Calculated properties

[r²SCAN] Ag₂GeO₆Te (#163): slope of Eg versus pressure = -1.9 meV/GPa, calculated bandgap volume deformation potential αV = 0.22 eV, calculated aV (lowest direct gap) = 0.22 eV, bulk modulus −V(∂P/∂V) = 114 GPa
[r²SCAN] CoInSe₃Ti (#11): slope of Eg versus pressure = -12.8 meV/GPa, calculated bandgap volume deformation potential αV = 0.33 eV, calculated aV (lowest direct gap) = 0.83 eV, slope of ln(magnetic moment) vs. ln(volume) = 0.42, bulk modulus −V(∂P/∂V) = 25.5 GPa
[r²SCAN] LaP3O9·3H2O (P-6): slope of Eg versus pressure = 115 meV/GPa, calculated bandgap volume deformation potential αV = -4.20 eV, calculated aV (lowest direct gap) = -4.21 eV, bulk modulus −V(∂P/∂V) = 36.5 GPa
[r2SCAN+rVV10] C₁₄H₃₄N₄O₄ (#2): slope of Eg versus pressure = 18.9 meV/GPa, calculated bandgap volume deformation potential αV = -0.26 eV, calculated aV (lowest direct gap) = 0.07 eV, bulk modulus −V(∂P/∂V) = 13.8 GPa
[r²SCAN] BaLiO₄P (#159): slope of Eg versus pressure = 41.6 meV/GPa, calculated bandgap volume deformation potential αV = -3.04 eV, calculated aV (lowest direct gap) = -3.04 eV, bulk modulus −V(∂P/∂V) = 73.1 GPa
[r²SCAN] FLaS₂Sr (#129): slope of Eg versus pressure = -49.8 meV/GPa, calculated bandgap volume deformation potential αV = 2.90 eV, calculated aV (lowest direct gap) = 2.90 eV, bulk modulus −V(∂P/∂V) = 58.3 GPa
[r2SCAN+rVV10] As₄Ba₄Ge (#137): slope of Eg versus pressure = -23.6 meV/GPa, calculated bandgap volume deformation potential αV = 0.95 eV, calculated aV (lowest direct gap) = 0.77 eV, bulk modulus −V(∂P/∂V) = 40.1 GPa
[r²SCAN] F₁₂RbRh₃Tl₂ (#166): slope of Eg versus pressure = 38.6 meV/GPa, calculated bandgap volume deformation potential αV = -1.17 eV, calculated aV (lowest direct gap) = -1.17 eV, bulk modulus −V(∂P/∂V) = 30.3 GPa
[r2SCAN+rVV10] Ag₂MgSe₄Ti (#82): slope of Eg versus pressure = 1.0 meV/GPa, calculated bandgap volume deformation potential αV = -0.06 eV, calculated aV (lowest direct gap) = -0.58 eV, bulk modulus −V(∂P/∂V) = 54.8 GPa
[r2SCAN+U] HfMnO₈Sb₂ (#65): slope of Eg versus pressure = 3.6 meV/GPa, calculated bandgap volume deformation potential αV = -0.67 eV, calculated aV (lowest direct gap) = -0.40 eV, slope of ln(magnetic moment) vs. ln(volume) = 0.05, bulk modulus −V(∂P/∂V) = 186 GPa
[r²SCAN] RbO3 (P21): slope of Eg versus pressure = -40.5 meV/GPa, calculated bandgap volume deformation potential αV = 0.71 eV, calculated aV (lowest direct gap) = 0.32 eV, slope of ln(magnetic moment) vs. ln(volume) = 0.07, bulk modulus −V(∂P/∂V) = 17.5 GPa
[r²SCAN] IrO₆Sc₃ (#148): slope of Eg versus pressure = 10.0 meV/GPa, calculated bandgap volume deformation potential αV = -1.97 eV, calculated aV (lowest direct gap) = -1.97 eV, bulk modulus −V(∂P/∂V) = 197 GPa
[r²SCAN] CoLiSnZr (#216): slope of Eg versus pressure = 12.0 meV/GPa, calculated bandgap volume deformation potential αV = -1.52 eV, calculated aV (lowest direct gap) = -1.94 eV, bulk modulus −V(∂P/∂V) = 127 GPa
[r2SCAN+rVV10] Ag₂BaSSe (#108): slope of Eg versus pressure = -39.2 meV/GPa, calculated bandgap volume deformation potential αV = 1.66 eV, calculated aV (lowest direct gap) = 1.17 eV, bulk modulus −V(∂P/∂V) = 42.3 GPa
[r2SCAN+rVV10] AuBaTe₃Y (#63): slope of Eg versus pressure = -38.9 meV/GPa, calculated bandgap volume deformation potential αV = 1.65 eV, calculated aV (lowest direct gap) = 1.18 eV, bulk modulus −V(∂P/∂V) = 42.5 GPa
[r2SCAN+rVV10] C₈H₅Mn₂NO₈ (#2): slope of Eg versus pressure = -134 meV/GPa, calculated bandgap volume deformation potential αV = 4.20 eV, calculated aV (lowest direct gap) = 4.21 eV, slope of ln(magnetic moment) vs. ln(volume) = 0.02, bulk modulus −V(∂P/∂V) = 31.4 GPa